DFT results

The neutral V_Al defect (site 3 of 4) in AlIr in P3m1, #156 (32-atom simulation cell, -3% equibiaxial strain parallel to (0001)) was studied in BLYP, where its density of states within about 0.4 eV of the Fermi energy equals 0.545 states/eV per atom.

Within PET-OMAD-S (machine-learned potential), the (11-20) surface plane of B3P2Sb in P3m1, #156 (film 6.8 angstroms in thickness) is found to have an E_surf of 1.4 J/m2.

Within HSE06@PBE, the (11-20) surface of K4SeTe in R-3m (8.3 Å film) is found to have a conduction band minimum below the vacuum level of 1.9 eV.

An atomically thin sheet of Bi2OSe2 was studied in PBE, where its length of lattice vector a equals 4.051 Å and its thickness t measured between outermost atomic centres equals 12.34 Å.

Within PBEsol, PbCdTeSO6 in Pm is found to have an average distance d_avg from S to the 3 nearest atoms of 1.549 Å and an average distance d_avg from Te to the 3 nearest atoms of 1.941 Å.

Within WC, SnGe2SSe2 in P3m1 is found to have a calculated energy band gap of 0.2 eV.

The (001) surface plane of B20 nickel monosilicide in P2_13, #198 (film 9.0 angstroms in thickness) was studied in WC (remark: doubtful: it includes the strain energy of another functional's geometry), where its E_surf equals 1.1 J/m2.

The (110) surface plane of Al2NiRu in P4/mmm, #123 (film 10.5 angstroms in thickness) was studied in r2SCAN, where its work function equals 4.8 eV.

Within EAM (force field), the (11-20) surface plane of AgCo in P-6m2, #187 (film 5.4 angstroms in thickness) is found to have an E_surf of 1.3 J/m2.

The (100) surface plane of MgSr2B2O6 in C2/m, #12 (film 11.8 angstroms in thickness) was studied in RPBE (remark: doubtful: it includes the strain energy of another functional's geometry), where its E_surf equals 0.9 J/m2.

Within PBE, the (11-20) surface plane of AlInScN3 in P3m1, #156 (film 6.2 angstroms in thickness) is found to have a conduction band minimum below the vacuum level of 3.9 eV.

The (11-20) surface plane of Sn5Ba in P6/mmm, #191 (film 8.0 angstroms in thickness) was studied in r2SCAN (remark: doubtful), where its density of states within about 0.2 eV of the Fermi energy equals 0.633 states/eV per atom.

ordered AgBr0.75Cl0.25 in Pm-3m, #221 was studied in B3LYP, where its calculated energy band gap equals 2.3 eV.

A sheet of BiSbTe3 was studied in PBEsol, where its conduction band minimum below the vacuum level equals 4.4 eV.

The P_Te defect (site 2 of 3) in bismuth monotelluride in P-3m1, #164 (1/18 substitution) was studied in LDA, where its calculated occupied-unoccupied gap equals 0.000 eV.

The (10-10) surface plane of alpha-aluminum fluoride in R-3c, #167 (film 7.1 angstroms in thickness) was studied in HSE03, where its conduction band minimum below the vacuum level equals 3.3 eV.

The Nb_Ta defect in tantalum nitride in P-6m2, #187 ((0001)-oriented, in-plane biaxial strain of -2.4%, 1 of 18 sites doped) was studied in r2SCAN+SOC, where its density of states within about 0.4 eV of the Fermi energy equals 0.030 states/eV per atom.

The (010) surface plane of SnPb2Se2Te in Imm2, #44 (film 9.3 angstroms in thickness) was studied in PBEsol, where its conduction band minimum below the vacuum level equals 3.9 eV.

The neutral O_i defect in rutile vanadium dioxide in P4_2/mnm, #136 (24-atom host supercell) was studied in PBEsol, where its density of states within about 0.4 eV of the Fermi energy equals 0.512 states/eV per atom, its spin polarisation near the Fermi level equals 68.33 %, its net spin magnetization integrated over the cell equals 7.817 μB and its highest spin magnetic moment among all atomic sites equals 0.828 μB.

The (010) surface of Na2Zn2S3 in P21/c (10.6 Å film) was studied in PET-OMAD-S (machine-learned potential), where its E_surf equals 0.4 J/m2.

The (010) surface of PdSeS in Pca21 (17.1 Å film) was studied in optB88-vdW, where its work function equals 5.2 eV.

TaSiC2 in P3m1 was studied in PBE, where its density of states within about 0.2 eV of the Fermi energy equals 0.494 states/eV per atom, its mean carrier speed at the Fermi energy equals 3.253 10⁵ m/s, its Voigt–Reuss–Hill shear modulus equals 100.4 GPa, its Hill-averaged Young's modulus equals 257.5 GPa, its elastic modulus C11 equals 365.5 GPa and its elastic modulus C12 equals 115.2 GPa.

Sc2YN3 in I4/mmm, #139 was studied in PBEsol, where its atomic volume equals 12 Å³ per atom.

Within LDA, an atomically thin sheet of WSTe in R3m, #160 (2L) is found to have an energy of cleavage of 0.4 J/m2.